Formula, Case, Theory, d_av(B–O_ligand) [Å], Mean B–O(hydroxido) bond length [Å], no. of H-bonds donated to outer H₂O, Number of solute–outer water hydrogen bonds with the solute as acceptor
aqueous [B(H3SiO4)(OH)3]⁻, "tetrahedral, singlet, ligand bound by 1 O, protonated at O ×3; ligand, in any protonation state: silicate", B3LYP-D4/C-PCM with 12 explicit outer waters, 1.476, 1.480, 5, 6